Computed values

[r2SCAN+D3(BJ)] SnCuAg2S4 in I-42m: electronic DOS in a window of about ±0.2 eV centered on the Fermi energy = 0.613 states/eV per atom
[v2-sregTM] CuRhMg2O6 in R3 (remark: doubtful: the average over energy may be far from the value at the Fermi level itself, and can even change the other way): electronic DOS in a window of about ±0.2 eV centered on the Fermi energy = 0.577 states/eV per atom
[DFT (r2SCAN)] L10 FeNi in P4/mmm: electronic DOS in a window of about ±0.2 eV centered on the Fermi energy = 0.571 states/eV per atom, Fermi-surface average of v_F = 5.243 10⁵ m/s, spin polarisation of the electronic states near the Fermi level = -50.91 %, largest atomic spin magnetic moment = 2.841 μB [expt.: Fe0.5Ni0.5 (alloy, Fm-3m): ordered moment = 2.6 μB (for Fe, neutron diffraction and magnetometry)]
[PBEsol+SOC] AgPt4U in F-43m (remark: doubtful: the cells may be in different spin or electronic states, so their differences needn't come from the stated change): electronic DOS in a window of about ±0.2 eV centered on the Fermi energy = 1.418 states/eV per atom